DFT results

## W-substituted hexagonal MoSi2(10-11) (one Mo site, 2.4 Å below the Si-terminated surface)
r2SCAN+rVV10 on rescaled rev-vdW-DF2 geometries results
remark: the same calculation in rev-vdW-DF2 missed its lab check on pure metals
W-for-Mo substitution energy vs. solid tungsten and molybdenum: 0.55 eV
segregation energy relative to the equivalent site 4.6 Å below the surface (negative if this site is favored): 0.03 eV

## B in place of one Ti atom 4.5 Å below the Si-terminated C49-TiSi2(021) surface, axes a < c < b, B relaxes off the site
RPBE on rescaled rev-vdW-DF2 geometries results
remark: the same calculation in rev-vdW-DF2 missed its lab check on pure metals; the real surface would probably be partly covered by its own adatoms; a host atom moved far off its site
B-on-Ti defect formation energy E_f (chemical potentials: gas-phase BH3 − 3/2 H2 for B, elemental solid for Ti): 3.18 eV